{"compound": "olivine-type LiCdPO4", "system": "uniaxial strain ε = -2.25% along [100]", "method": "PBEsol", "theoretical band-gap energy [eV]": 3.35}
{"compound": "orthorhombic TiGaSb", "space_group": "Fdd2", "method": "LDA", "density of states N(E) averaged over approximately EF ± 0.2 eV [states/eV per atom]": 0.390}
{"compound": "trigonal MoTiS4", "space_group": "P-3m1", "system": "ε_biax = +1.5% in the (0001) plane", "method": "PBE+D3(BJ)", "strain component in the direction normal to (0001) [%]": -0.540}
{"compound": "orthorhombic CdTiH3F3", "space_group": "Pmmm", "system": "+2.4% [010] uniaxial strain, lateral dimensions fixed", "method": "SevenNet-0 (machine-learned potential)", "strain-induced change in total energy [meV atom⁻¹]": 4.795, "applied uniaxial stress (σ > 0 for tension) [GPa]": 3.450}